compound & system & functional & remark & adsorption energy relative to that on the clean surface (positive = destabilized) [eV] \\
\hline
SiH3SiHSiH3 adsorbed on Si-terminated CoSi2(111) precovered with 1.8 PF3 per nm² & 1.12 nm² cell & RPBE//rev-vdW-DF2 & the same calculation in rev-vdW-DF2 missed its lab check on clean surfaces; an adsorbed state may be short-lived; a bond is so stretched that an adsorbate may be little more than its pieces & 0.52 \\
CH$_{3}$CHOH adsorbed on (0001)-oriented ruthenium after prior adsorption of 1.9 C₅H₅ groups per nm² & surface cell area 1.59 nm² & RPBE//rev-vdW-DF2 & the same calculation in rev-vdW-DF2 missed its lab check on clean surfaces; the clean surface's cell may differ in width & 0.32 \\
Rh(acac)(CO)2 adsorbed on Rh(211) precovered with 7.9 O per nm² & 1.78 nm² cell, acac: acetylacetonate & r²SCAN+rVV10//rev-vdW-DF2 & the same calculation in rev-vdW-DF2 missed its lab check on clean surfaces; the surface itself rearranges; an adsorbed state may be short-lived; the slab's lower magnetic state isn't used; it binds differently on the clean surface & 2.74 \\
chd adsorbed on Mo(110) precovered with 2.3 (Cp) per nm² & 1.75 nm² cell, chd: 1,3-cyclohexadiene & optB88-vdW//rev-vdW-DF2 & the same calculation in rev-vdW-DF2 missed its lab check on clean surfaces; the clean surface's cell may differ in width & 0.40 \\
Cu(P(CH3)3)(acac) adsorbed on Al-terminated θ-CuAl2(001) precovered with 8.2 O per nm² & 1.83 nm² cell, acac: acetylacetonate & r²SCAN+rVV10//rev-vdW-DF2 & the same calculation in rev-vdW-DF2 missed its lab check on clean surfaces; the surface itself rearranges; the layer rearranges into a lower form than its reference; it may split as it lands; a bond is so stretched that an adsorbate may be little more than its pieces; the search may have missed a lower arrangement of the layer; it binds differently on the clean surface & -0.41 \\
adsorbed CH$_{3}$OH on Ir(111) with preadsorbed CH$_{2}$CHCH$_{2}$ at 2.9 per nm² & surface cell area 1.03 nm² & r²SCAN+rVV10//rev-vdW-DF2 & the same calculation in rev-vdW-DF2 missed its lab check on clean surfaces; it binds differently on the clean surface & 0.29 \\
SiH$_{3}$ adsorbed on an IrSi(011) slab (axes b < a < c), Si-terminated and precovered with 8.9 Cl per nm² & surface cell area 1.57 nm² & RPBE//rev-vdW-DF2 & the same calculation in rev-vdW-DF2 missed its lab check on clean surfaces; an adsorbed state may be short-lived & 0.70 \\
SiH$_{3}$N(CH$_{3}$)$_{2}$ adsorbate on Si-terminated Mo$_{3}$Si(110) bearing 5.9 I atoms nm⁻² & surface cell area 1.35 nm² & RPBE//rev-vdW-DF2 & the same calculation in rev-vdW-DF2 missed its lab check on clean surfaces; it binds differently on the clean surface & 1.26 \\
SiHI$_{2}$ adsorbed on the CH$_{3}$-precovered Si-terminated NbSi$_{2}$(10-12) surface (7.8 CH$_{3}$/nm²) & surface cell area 1.53 nm² & optB88-vdW//rev-vdW-DF2 & the same calculation in rev-vdW-DF2 missed its lab check on clean surfaces; the surface itself rearranges; the layer rearranges into a higher form than its reference, and a lower one may exist; an adsorbate has partly split; an adsorbed state may be short-lived; may include a further rebuilding of the surface & 1.05 \\
Si$_{3}$H$_{8}$ adsorbed at 5.7 Cl nm⁻² precoverage on the Ni-terminated δ-Ni$_{2}$Si(100) surface (axes b<a<c) & surface cell area 1.05 nm² & rev-vdW-DF2 & this method missed its lab check on clean surfaces; an adsorbed state may be short-lived; it may split as it lands; an adsorbate has partly split & 1.96 \\
AlCl3 on the Al/Rh-terminated (110) surface of RhAl at an initial F coverage of 11.9 atoms nm⁻² & in-plane cell area 1.01 nm² & rev-vdW-DF2 & this method missed its lab check on clean surfaces; the surface itself rearranges; the layer rearranges into a lower form than its reference; an adsorbed state may be short-lived; it may split as it lands; may include a further rebuilding of the surface; it binds differently on the clean surface & 0.28 \\
HI adsorbed on Co/Si-terminated CoSi(100) precovered with 6.0 I per nm² & 1.17 nm² cell & rev-vdW-DF2 & this method missed its lab check on clean surfaces; it binds differently on the clean surface & 0.46 \\
Ni(iPr-amd)2 adsorbed on Ni/Si-terminated NiSi(111) precovered with 3.9 Cl per nm² & 1.54 nm² cell, iPr-amd: N,N'-diisopropylacetamidinate & r²SCAN+rVV10//rev-vdW-DF2 & the same calculation in rev-vdW-DF2 missed its lab check on clean surfaces; the surface itself rearranges; the layer rearranges into a higher form than its reference, and a lower one may exist; an adsorbed state may be short-lived; the search may have missed a lower arrangement of the layer; it binds differently on the clean surface & 1.32 \\
SiH$_{2}$CH$_{3}$ on the Si-terminated tetragonal WSi$_{2}$(112) surface at an initial Cl coverage of 8.0 atoms/nm² & surface cell area 1.24 nm² & optB88-vdW//rev-vdW-DF2 & the same calculation in rev-vdW-DF2 missed its lab check on clean surfaces; the surface itself rearranges; the layer rearranges into a higher form than its reference, and a lower one may exist; an adsorbed state may be short-lived; the layer has a lower arrangement that the search missed; may include a further rebuilding of the surface & 0.66 \\
Si$_{3}$H$_{8}$ adsorbate on Si-terminated TaSi$_{2}$(10-12) bearing 7.9 Cl atoms nm⁻² & surface cell area 1.53 nm² & optB88-vdW//rev-vdW-DF2 & the same calculation in rev-vdW-DF2 missed its lab check on clean surfaces; the surface itself rearranges; the layer rearranges into a lower form than its reference; an adsorbed state may be short-lived; it may split as it lands; may include a further rebuilding of the surface; the clean surface was searched harder than the layer; it binds differently on the clean surface & 0.45 \\
TaF$_{5}$ adsorbate on Al-terminated Al$_{3}$Ta(110) bearing 17.2 H atoms nm⁻² & surface cell area 1.4 nm² & rev-vdW-DF2 & this method missed its lab check on clean surfaces; the surface itself rearranges; the search may have missed a lower arrangement of the layer; may include a further rebuilding of the surface; it binds differently on the clean surface & 0.88 \\
Al(C$_{2}$H$_{5}$)$_{3}$ adsorbate on the Al$_{3}$Sc(111) slab with mixed Al–Sc termination and a pre-existing I adlayer of 5.2 atoms/nm² & surface cell area 1.16 nm² & r²SCAN+rVV10//rev-vdW-DF2 & the same calculation in rev-vdW-DF2 missed its lab check on clean surfaces; it binds differently on the clean surface & 0.72 \\
CO(ads) on NiSi$_{2}$(111) with Si termination and a precoverage of 15.6 Si/nm² & surface cell area 1.15 nm² & r²SCAN+rVV10//rev-vdW-DF2 & the same calculation in rev-vdW-DF2 missed its lab check on clean surfaces; it binds differently on the clean surface & 0.19 \\